When (1,3-cyclohexadiene)(p-cymene)ruthenium adsorbed on a full inhibitor layer of butanethiol (bound by BuSH → C4H9S* + ½ H2; 5.6 per nm²) on bare TiN(100) (1.78 nm² cell) is calculated with transition-state theory on optB88-vdW//r2SCAN+rVV10 (remark: not checked against measurements; its electronic state is in doubt; the reference layer relaxed to a lower form; with estimated vibrations), the base-10 logarithm of the rate constant for desorption of the intact molecule in s⁻¹ at 150 °C is 11.3 and the base-10 logarithm of the rate constant for desorption of the intact molecule in s⁻¹ at 250 °C is 12.8.
We ran transition-state theory on rev-vdW-DF2//r2SCAN+rVV10 on tricarbonyl(trimethylenemethane)ruthenium adsorbed on a full inhibitor layer of butanethiol (bound by BuSH → C4H9S* + H*; 0.7 per nm²) on dried amorphous SiO2, with strained, exposed Si and 1.4 free OH per nm² (1.45 nm² cell) (remark: not checked against measurements; one patch of a glass that a learned potential made; the slab has a lower form; with estimated vibrations) and found that its base-10 logarithm of the rate constant for desorption of the intact molecule in s⁻¹ at 150 °C is 12.1.
We ran transition-state theory on HSE06-D3(BJ)//r2SCAN+rVV10 on (cyclopentadienyl)tris(dimethylamido)hafnium adsorbed on a full inhibitor layer of 1,3-dimethylimidazol-2-ylidene (bound by IMe + H* → C5H9N2*; 0.8 per nm²) on OH-terminated amorphous HfO2 (6.7 OH nm⁻²) (1.19 nm² cell) (remark: not checked against measurements; it binds more strongly between the inhibitors; one patch of a glass that a learned potential made; with estimated vibrations) and found that its base-10 logarithm of the rate constant for desorption of the intact molecule in s⁻¹ at 150 °C is 7.2, its base-10 logarithm of the rate constant for desorption of the intact molecule in s⁻¹ at 250 °C is 10.2 and its base-10 logarithm of the rate constant for desorption of the intact molecule in s⁻¹ at 350 °C is 12.3.
When TiBr4 adsorbed on a full inhibitor layer of butanethiol (bound by BuSH → C4H9S* + ½ H2; 6.1 per nm²) on bare Cu(111) (1.48 nm² cell) is calculated with transition-state theory on optB88-vdW//r2SCAN+rVV10 (remark: not checked against measurements; with estimated vibrations), the base-10 logarithm of the rate constant for desorption of the intact molecule in s⁻¹ at 250 °C is 11.6 and the base-10 logarithm of the rate constant for desorption of the intact molecule in s⁻¹ at 400 °C is 12.8.
We ran transition-state theory on r2SCAN+rVV10 on (tert-butylimido)tris(dimethylamido)tantalum adsorbed on a full inhibitor layer of butanethiol (bound by BuSH → C4H9S* + ½ H2; 6.1 per nm²), less one molecule per cell, on bare tungsten(110) (1.48 nm² cell) (remark: not checked against measurements; the reference layer relaxed to a lower form; with estimated vibrations) and found that its base-10 logarithm of the rate constant for desorption of the intact molecule in s⁻¹ at 150 °C is 12.3.
When HfCl4 adsorbed on a full inhibitor layer of butyltrihydroxysilane (bound by Si(nBu)(OH)3 → SiC4H11O3* + ½ H2; 5.1 per nm²), less one molecule per cell, on bare Ru(0001) (1.57 nm² cell) is calculated with transition-state theory on r2SCAN+rVV10 (remark: not checked against measurements; it binds more strongly between the inhibitors; the reference layer relaxed to a lower form; with estimated vibrations), the base-10 logarithm of the rate constant for desorption of the intact molecule in s⁻¹ at 150 °C is 12.2.